Simulation summary

crystal, functional, remark, result
NbAu2(11-20) deposited on cubic C(100), r2SCAN+rVV10, this method failed a lab check: work of separation, W_sep 3.67 J/m²
P4/nmm NdOCl(001) on I4/mmm BaO2(110), r2SCAN+rVV10, -, W_sep 0.267 J/m²; closest atomic contact across the interface 3.25 Å; potential step due to the interface dipole 0.303 eV
Pm-3m PrCd(110) on P63mc AlN(11-20), r2SCAN+rVV10, this method failed a lab check: work of separation, W_sep 1.61 J/m²
Cu2MgSiS4(110) deposited on 4H SiC(10-10), r2SCAN+rVV10, -, W_sep 1.71 J/m²; closest atomic contact across the interface 1.85 Å; potential step due to the interface dipole -0.0421 eV
"MgF2(100) deposited on LuPO4(110), lattice match 2", r2SCAN+rVV10, -, W_sep 1.75 J/m²; closest atomic contact across the interface 2.05 Å; potential step due to the interface dipole 0.296 eV
Pm-3m LaAlO3(100) on I-42d CaGeN2(001), r2SCAN+rVV10, -, W_sep 2.57 J/m²; closest atomic contact across the interface 1.88 Å; potential step due to the interface dipole 0.353 eV
"P63mc ZnO(0001)A on Fm-3m HfO2(111), fit 2", r2SCAN+rVV10, -, W_sep 1.78 J/m²; closest atomic contact across the interface 1.94 Å
"Fm-3m KCl(110) on P-4m2 InGaSb2(112) [zincblende (110)], fit 3", r2SCAN+rVV10, -, W_sep 0.462 J/m²; closest atomic contact across the interface 2.61 Å; potential step due to the interface dipole -1.69 eV
Ho(0001) deposited on hexagonal GaN(10-10), r2SCAN+rVV10, this method failed a lab check: work of separation, W_sep 3.31 J/m²
RuO2(110) deposited on Al(100), r2SCAN+rVV10, -, W_sep 3.37 J/m²; closest atomic contact across the interface 1.76 Å; work function difference (RuO2 minus Al) 1.12 eV
AlN(10-10) deposited on hexagonal Si3N4(11-20), r2SCAN+rVV10, -, W_sep 1.93 J/m²; closest atomic contact across the interface 1.54 Å; potential step due to the interface dipole -2.75 eV
"NaCl(100) deposited on YScO3(001), lattice match 2", r2SCAN+rVV10, -, W_sep 0.591 J/m²; closest atomic contact across the interface 2.30 Å; potential step due to the interface dipole -1.26 eV